Simulation summary

TiS (P63/mmc) (+2.25% biaxial strain in the (0001) plane) was studied in LDA, where its a equals 3.255 angstrom, its lattice parameter c equals 6.247 angstrom, its ρ_calc equals 4.632 g/cm³, its mean NN distance equals 2.443 angstrom, its shortest bond length from Ti to its first coordination sphere equals 2.443 angstrom and its longest Ti–neighbour distance in the first coordination sphere equals 2.443 angstrom. Experiment gives unstrained TiS (NiAs type, P63/mmc) a = 3.299, c = 6.38 Å (298 K). Experiment gives unstrained TiS (hexagonal, P63/mmc) a density of 4.46 g/cm³ (theoretical density).
Within PBEsol, Ge3Si3N8 (Cc) is found to have an a of 8.031 angstrom, a length of lattice vector b of 13.84 angstrom, a lattice parameter c of 5.778 angstrom, a ρ_calc of 4.284 g/cm³, a mean NN distance of 1.769 angstrom and a conventional unit cell angle β of 90.12 deg.
SiGe (P3m1) was studied in r2SCAN, where its a equals 3.907 angstrom, its lattice parameter c equals 12.91 angstrom, its ρ_calc equals 3.920 g/cm³, its mean NN distance equals 2.392 angstrom and its minimum nearest-neighbour distance for Si equals 2.369 angstrom.
In2AlSbAs2 (I-4m2) was studied in PBE, where its a equals 4.372 angstrom, its lattice parameter c equals 18.51 angstrom, its ρ_calc equals 4.959 g/cm³, its mean NN distance equals 2.635 angstrom, its shortest bond length from As to its first coordination sphere equals 2.542 angstrom and its longest As–neighbour distance in the first coordination sphere equals 2.688 angstrom.
GaAlN2 (Pm) (-1.2% biaxial strain in the (010) plane) was studied in PBEsol, where its a equals 7.366 angstrom, its length of lattice vector b equals 3.173 angstrom, its lattice parameter c equals 7.368 angstrom, its ρ_calc equals 4.822 g/cm³, its mean NN distance equals 1.898 angstrom and its shortest bond length from Ga to its first coordination sphere equals 1.924 angstrom.
Within PBEsol, Cu2InAlO4 (Imm2) (-2% biaxial strain in the (100) plane) is found to have an a of 3.115 angstrom, a length of lattice vector b of 22.30 angstrom, a lattice parameter c of 5.310 angstrom, a ρ_calc of 5.995 g/cm³, a mean NN distance of 1.856 angstrom and a shortest bond length from In to its first coordination sphere of 2.129 angstrom.
Within PBEsol, WMoN2 (P3m1) is found to have an a of 2.835 angstrom, a lattice parameter c of 11.41 angstrom, a ρ_calc of 12.87 g/cm³, a mean NN distance of 2.147 angstrom, a shortest bond length from W to its first coordination sphere of 2.124 angstrom and a longest W–neighbour distance in the first coordination sphere of 2.230 angstrom.
tetragonal WSi2 (-2.4% biaxial strain in the (001) plane) was studied in PBE, where its a equals 3.152 angstrom, its lattice parameter c equals 7.944 angstrom, its ρ_calc equals 10.10 g/cm³, its mean NN distance equals 2.590 angstrom, its shortest bond length from Si to its first coordination sphere equals 2.590 angstrom and its longest Si–neighbour distance in the first coordination sphere equals 2.652 angstrom. Experiment gives unstrained WSi2 (C11b, I4/mmm) a density of 9870 kg/m³. Experiment gives unstrained WSi2 (tetragonal, I4/mmm) a = 3.21, c = 7.829 Å.
TaVS5 (Pm) (at 7.5 GPa) was studied in LDA, where its a equals 4.496 angstrom, its length of lattice vector b equals 3.484 angstrom, its lattice parameter c equals 7.326 angstrom, its ρ_calc equals 5.679 g/cm³, its mean NN distance equals 2.260 angstrom and its shortest bond length from S to its first coordination sphere equals 2.217 angstrom.
Within PBE+U, SrMnGaF7 (C2) is found to have an a of 11.11 angstrom, a length of lattice vector b of 10.13 angstrom, a lattice parameter c of 5.553 angstrom and a conventional unit cell angle β of 119.2 deg.
InGaP2 (Pmn21) (+1% uniaxial strain along [100]) was studied in PBEsol, where its a equals 4.029 angstrom, its length of lattice vector b equals 8.019 angstrom, its lattice parameter c equals 5.622 angstrom, its ρ_calc equals 4.507 g/cm³, its mean NN distance equals 2.397 angstrom and its shortest bond length from In to its first coordination sphere equals 2.521 angstrom.
TiNb3Ru4 (Cmmm) was studied in PBE, where its a equals 6.679 angstrom, its length of lattice vector b equals 12.14 angstrom, its lattice parameter c equals 3.070 angstrom, its ρ_calc equals 9.747 g/cm³, its mean NN distance equals 2.682 angstrom and its shortest bond length from Nb to its first coordination sphere equals 2.745 angstrom.